formula & space group & functional & result \\
\hline
Cu1 La4 Si3 & Pmm2 & r2SCAN meta-GGA & Curie temperature T$_C$ 180 K; mean-field transition temperature T$_{MF}$ 242 K; θ$_{CW}$ 135 K; width of the magnon spectrum 433 meV \\
Pt2 Rh2 Y5 & Cmce & r2SCAN meta-GGA & ε$_2$^inter(3 eV) 15; ε$_2$^inter(5 eV) 5.8 \\
Al1 Co1 Ir1 Zr1 & F$\bar{4}$3m & r2SCAN meta-GGA & ε$_2$^inter(0.5 eV) 31; ε$_2$^inter(0.75 eV) 29; ε$_2$^inter(1 eV) 14; ε$_2$^inter(1.25 eV) 11; ε$_2$^inter(1.5 eV) 9.9; ε$_2$^inter(2 eV) 13 \\
Al2 Be1 N4 Si1 & I$\bar{4}$2m & r2SCAN meta-GGA & abs(C$_Q$) for Al 2.70 MHz; highest-frequency Al NQR line 0.811 MHz; principal component of the electric field gradient at the silicon site 0.48 ×10²¹ V/m²; silicon electric field gradient (EFG) asymmetry parameter 0.00; principal component of the electric field gradient at the nitrogen site 1.94 ×10²¹ V/m²; nitrogen electric field gradient (EFG) asymmetry parameter 0.61 \\
Au1 In2 Mg4 & I4/mmm & r2SCAN meta-GGA & ε$_2$^inter(3 eV) 8.3; ε$_2$^inter(5 eV) 1.8 \\
Hg1 Po1 Sn1 & P4/nmm & r²SCAN+rVV10 & CIELAB lightness L* 85; CIELAB red-green coordinate a* 1; CIELAB b* (+ yellow, − blue) 1; C* value in CIELAB color space 1 \\
Cd2 Sb2 Yb1 & P$\bar{3}$m1 & r²SCAN+rVV10 & shear modulus 21.0 GPa; E-modulus 55.1 GPa; lateral contraction ratio ν 0.31; crystallographic density D$_x$ 7.65 g/cm³; bulk modulus 48.9 GPa; universal elastic anisotropy (A$_U$) 0.16 \\
H6 Ir1 K1 Mg1 & P312 & r²SCAN shifted to the HSE06 gap & direct absorption onset at α = 1 μm⁻¹ 4.85 eV; calculated onset–gap separation (E$_{onset}$ − E$_{gap}$) 0.33 eV; direct absorption onset at α = 10 μm⁻¹ 5.74 eV; direct absorption coefficient at 589 nm 0.00 per μm; ideal solar cell efficiency η (thickness L = 0.5 μm, direct absorption) 0.0 % \\
Br3 K1 Li1 Na1 & P2$_1$/m & HSE06 hybrid DFT & calculated band-gap energy 5.5 eV \\
TiMnCu4Zn2 & P4/mmm & r2SCAN meta-GGA & formation enthalpy -0.1 eV/atom \\
Ag4 Br3 Cl1 & Pmmn & r²SCAN+rVV10 & closest Ag–Cl contact distance 2.56 Å; closest Ag–Br contact distance 2.66 Å \\
Ca1 O10 Rb2 Si4 & P$\bar{1}$ & r²SCAN shifted to the HSE06 gap & index of refraction at 25° to the b-axis for a wavelength of 589 nm 1.54; refractive index at 589 nm in a direction 41° from the a axis 1.54; RI at 589 nm (16° from the c axis) 1.55 \\